YHf2Ir2 [I4/mmm] | r2SCAN | theoretical band gap with spin-orbit coupling: 0.00 eV
Rb2BaAcF8 [I-4m2] | r2SCAN | theoretical band gap with spin-orbit coupling: 0.00 eV
Li2Au5Cd [I4/mmm] | r2SCAN | theoretical band gap with spin-orbit coupling: 0.00 eV
Mo6Ni3IrN2 [P21] | r2SCAN | theoretical band gap with spin-orbit coupling: 0.00 eV